Calculated properties

- monoclinic GaGeScTe (P2/m), 1 + 1 superlattice: GAM mean density of states in a window of roughly ±0.4 eV centred on E_F 0.458 states/eV per atom
- orthorhombic VPdAu intermetallic (Pmmm), 1 + 1 superlattice: DFT-HSE06 mean density of states in a window of roughly ±0.4 eV centred on E_F 0.452 states/eV per atom
- AlAg (P-6m2), 3 + 3 superlattice: DFT-PBEsol mean density of states in a window of roughly ±0.4 eV centred on E_F 0.333 states/eV per atom
- tetragonal TiMoCu intermetallic (P4/nmm): DFT (LDA) mean density of states in a window of roughly ±0.4 eV centred on E_F 0.609 states/eV per atom
- tetragonal AgCu₂InBi₂ intermetallic (P4̄m2): DFT-r2SCAN mean density of states in a window of roughly ±0.4 eV centred on E_F 0.353 states/eV per atom
- monoclinic Zr₈MnNi intermetallic (C2/m), 2 + 2 superlattice: DFT-PBEsol mean density of states in a window of roughly ±0.4 eV centred on E_F 1.123 states/eV per atom
- orthorhombic BeCu₂Se₄Si (Amm2): AM05 mean density of states in a window of roughly ±0.4 eV centred on E_F 0.197 states/eV per atom
- Sn (P6/mmm): r²SCAN-L mean density of states in a window of roughly ±0.4 eV centred on E_F 0.492 states/eV per atom
- orthorhombic CaCe₃Se₄ (calcium cerium selenide) (Cmmm): DFT-HSE06 mean density of states in a window of roughly ±0.4 eV centred on E_F 0.357 states/eV per atom, spin polarization P close to the Fermi level 2.33 %, maximum atom-resolved spin moment 1.002 Bohr magnetons
- ZrV2C (Cmcm): optB88-vdW mean density of states in a window of roughly ±0.4 eV centred on E_F 0.868 states/eV per atom
- Hf2ZrTiN2 (P2/m), 2 + 2 superlattice: SG4 mean density of states in a window of roughly ±0.4 eV centred on E_F 0.758 states/eV per atom
- Ca2Cu2BiSb (P-4m2), 2 + 2 superlattice: r²SCAN-L mean density of states in a window of roughly ±0.4 eV centred on E_F 0.058 states/eV per atom
- trigonal SnPbTe₂ (tin lead telluride) (P3̄m1), 3 + 3 superlattice: DFT-PBEsol mean density of states in a window of roughly ±0.4 eV centred on E_F 0.204 states/eV per atom
- cubic Mn (Im3̄m): DFT-HSE06 mean density of states in a window of roughly ±0.4 eV centred on E_F 0.973 states/eV per atom
- rhombohedral Ti₃Ag₃Pt₂ intermetallic (R3̄m), 1 + 1 superlattice: mBEEF mean density of states in a window of roughly ±0.4 eV centred on E_F 1.005 states/eV per atom
- rhombohedral ZrMnZn₃Cu intermetallic (R3m): DFT-r2SCAN mean density of states in a window of roughly ±0.4 eV centred on E_F 0.568 states/eV per atom, spin polarization P close to the Fermi level -76.44 %, maximum atom-resolved spin moment 3.612 Bohr magnetons
- hexagonal GdAl₂ intermetallic (P6/mmm): DFT-PBEsol mean density of states in a window of roughly ±0.4 eV centred on E_F 0.549 states/eV per atom, spin polarization P close to the Fermi level -31.28 %, maximum atom-resolved spin moment 6.840 Bohr magnetons
- NiPtAl4 (P4/mmm), 1 + 1 superlattice: DFT (LDA) mean density of states in a window of roughly ±0.4 eV centred on E_F 0.409 states/eV per atom
- Mg2Ag3Hg (P-3m1): DFT-HSE06 mean density of states in a window of roughly ±0.4 eV centred on E_F 0.228 states/eV per atom
- monoclinic BaLiAgGa intermetallic (P2/m), 1 + 1 superlattice: WC mean density of states in a window of roughly ±0.4 eV centred on E_F 0.599 states/eV per atom
- tetragonal NbMoN (niobium molybdenum nitride) (P4/nmm): vdW-DF-cx mean density of states in a window of roughly ±0.4 eV centred on E_F 0.320 states/eV per atom
- hexagonal NbTe₂ (niobium telluride) (P6̄m2): HSEsol mean density of states in a window of roughly ±0.4 eV centred on E_F 0.661 states/eV per atom
- trigonal ordered V₂Al₀.₅In₀.₅C (P3̄m1), 2 + 2 superlattice: DFT-PBEsol mean density of states in a window of roughly ±0.4 eV centred on E_F 0.600 states/eV per atom
- HfMn2P2 (I4/mmm): DFT-PBEsol mean density of states in a window of roughly ±0.4 eV centred on E_F 0.750 states/eV per atom
- cubic VRu₂Zn intermetallic (Fm3̄m): DFT-PBEsol mean density of states in a window of roughly ±0.4 eV centred on E_F 0.821 states/eV per atom
- tetragonal CrFe₂Ru intermetallic (I4̄m2): OFR2 (remark: doubtful) mean density of states in a window of roughly ±0.4 eV centred on E_F 1.182 states/eV per atom, spin polarization P close to the Fermi level -3.18 %, maximum atom-resolved spin moment 1.771 Bohr magnetons
- CsCl-type AlIr: DFT (LDA) mean density of states in a window of roughly ±0.4 eV centred on E_F 0.358 states/eV per atom
- trigonal Mg₂Y₃Zn intermetallic (P3̄m1): DFT-PBEsol mean density of states in a window of roughly ±0.4 eV centred on E_F 0.992 states/eV per atom
- trigonal Ba₂Cu₂BiAs (barium copper bismuth arsenide) (P3̄m1), 2 + 2 superlattice: DFT-PBEsol mean density of states in a window of roughly ±0.4 eV centred on E_F 0.280 states/eV per atom
- cubic TaMo₃ intermetallic (Fm3̄m): AM05 mean density of states in a window of roughly ±0.4 eV centred on E_F 0.506 states/eV per atom
- monoclinic MoCoNi₃ intermetallic (Cm): DFT-HSE06 mean density of states in a window of roughly ±0.4 eV centred on E_F 0.339 states/eV per atom, spin polarization P close to the Fermi level -33.29 %, maximum atom-resolved spin moment 1.850 Bohr magnetons
- C49 Ge₂Hf: MS2 mean density of states in a window of roughly ±0.4 eV centred on E_F 0.300 states/eV per atom